{"formula": "Ag8Ni", "sg": "I4/mmm", "case": "-1.5% biaxial strain in the (001) plane", "xc": "DFT-r2SCAN", "unit-cell edge length a [Å]": 8.483, "lattice constant c [Å]": 4.103, "density ρ [g/cc]": 10.37, "average distance from each atom to its closest neighbor [Å]": 2.769, "shortest Ag nearest-neighbour distance [Å]": 2.756, "longest Ag bond length in the first coordination shell [Å]": 2.936}